Computed values

Compound & Case & Functional & Remark & Reaction enthalpy at 298 K [eV] \\
\hline
reaction 2 Ir(acac)(CO)2(g) + 11 AlH3(N(CH3)3)(g) → Ir2Al9(s) + 2 AlH2(acac)(g) + 11 N(CH3)3(g) + 4 CO(g) + 29/2 H2(g) & acac: acetylacetonate & ωB97M-V with measured sublimation enthalpies and rev-vdW-DF2's formation energy of the solid & this method missed its lab check & -5.55 \\
reaction Rh(hfac)(CO)2(g) + 9/2 HCHO(g) → Rh(s) + 3/2 C2H2(g) + 17/2 CO(g) + 1/2 H2(g) + 6 HF(g) & hfac: hexafluoroacetylacetonate & CCSD(T) with measured sublimation enthalpies & - & 1.15 \\
reaction RuCp2(g) + 10 HCOOH(g) → Ru(s) + 20 CO(g) + 15 H2(g) & - & ωB97M-V with measured sublimation enthalpies & this method missed its lab check & 14.69 \\
reaction Mo(N(CH3)2)4(g) + 4 H2(g) → Mo(s) + 2 N2(g) + 8 CH4(g) & - & CCSD(T) with measured sublimation enthalpies & - & -7.58 \\
reaction Ir(CH2CHCHCH2)Cp(g) + 81/8 O2(g) → Ir(s) + 9 CO2(g) + 13/4 H2(g) + 9/4 H2O(g) & - & ωB97M(2) with measured sublimation enthalpies & the same calculation in ωB97M-V missed its lab check & -43.62 \\
the reaction MoI4(g) + 6 SiH2I2(g) → MoSi2(s) + 4 SiI4(g) + 6 H2(g) & - & ωB97M-V with measured sublimation enthalpies and rev-vdW-DF2's formation energy of the solid & this method missed its lab check & -4.38 \\
reaction Ti(N(CH3)2)3Cp(g) + 2 SiHCl3(g) + 3 H2(g) → TiSi2(s) + 3 CH3NCH2(g) + 5/2 C2H4(g) + 6 HCl(g) & - & ωB97M(2) with measured sublimation enthalpies and rev-vdW-DF2's formation energy of the solid & the same calculation in ωB97M-V missed its lab check & 8.09 \\
the reaction 2 Ru(dmbd)(CO)3(g) + 3 SiCl4(g) + 4 H2(g) → Ru2Si3(s) + 4 CH3CCH(g) + 6 CO(g) + 12 HCl(g) & dmbd: 2,3-dimethylbutadiene & ωB97M(2) with measured sublimation enthalpies and rev-vdW-DF2's formation energy of the solid & the same calculation in ωB97M-V missed its lab check & 17.33 \\
reaction TaBr5(g) + 9 SiH2I2(g) → TaSi2(s) + 9/2 SiI4(g) + 5/2 SiBr2(g) + 9 H2(g) & - & ωB97M-V with measured sublimation enthalpies and rev-vdW-DF2's formation energy of the solid & this method missed its lab check & 1.37 \\
reaction 2 Co(CH2CHCH2)(CO)3(g) + SiHCl3(g) → Co2Si(s) + C2H4(g) + 2 C2H2(g) + 6 CO(g) + 3 HCl(g) & - & ωB97M-V with measured sublimation enthalpies and rev-vdW-DF2's formation energy of the solid & this method missed its lab check & 5.19 \\
reaction 2 TiI4(g) + SiCl4(g) + 4 H2(g) → TiSi(s) + TiCl4(g) + 8 HI(g) & - & ωB97M(2) with measured sublimation enthalpies and rev-vdW-DF2's formation energy of the solid & the same calculation in ωB97M-V missed its lab check & 5.61 \\
overall reaction Ni(PF3)4(g) + 2 SiH4(g) = NiSi2(s) + 4 PF3(g) + 4 H2(g) & - & ωB97M-V with measured sublimation enthalpies and rev-vdW-DF2's formation energy of the solid & this method missed its lab check & -0.34 \\